Simulation summary

At the r²SCAN level, the (110) facet of monoclinic RuMgO4 (P2/c) shows a surface energy of 0.8 J/m².

According to r2SCAN+rVV10, the (101) facet of orthorhombic Tm2S3 (Pnma) has a surface energy of 0.7 J/m².

According to r²SCAN, the (10-11) facet of hexagonal Al3PtPa2 (P63/mmc) has a surface energy of 1.7 J/m².

According to r2SCAN+U, the (100) facet of ABW-type FeCsSiO4 has a surface energy of 0.5 J/m².

According to r2SCAN+rVV10, the (021) surface of Ac3InS6 (Cmc21) has a surface energy of 0.7 J/m².

At the r²SCAN level, the (0001) surface of BaPdBi (P-6m2) shows a surface energy of 0.8 J/m².

At the r²SCAN level, the (102) facet of tetragonal In7Ag16LuB8S32 (I-4) shows a surface energy of 0.4 J/m².

At the r2SCAN+rVV10 level, the (11-3) facet of monoclinic ordered HgI1.5Br0.5 (Cm) shows a surface energy of 0.2 J/m².

At the PBEsol level, the (110) facet of cubic Cu2Ti3O (P4132) shows a surface energy of 2.1 J/m².

According to r²SCAN, the (130) surface of CsErFeSe3 (Cmcm) has a surface energy of 0.3 J/m².

According to r²SCAN, the (011) facet of orthorhombic Zn3Co2Hf3 (Cmcm) (remark: perhaps lowered by a distortion) has a surface energy of 1.8 J/m².

At the r²SCAN level, the (111) surface of Nb6IrAu (Pm-3) shows a surface energy of 2.6 J/m².